Calculated properties

PoS (P42/mmc) was studied in r²SCAN+rVV10, where its density equals 6.35 g/cm³, its energy above competing phases equals 71 meV/atom, its cohesive energy equals 2.70 eV/atom and its states at Fermi level equals 0.26 per eV per atom.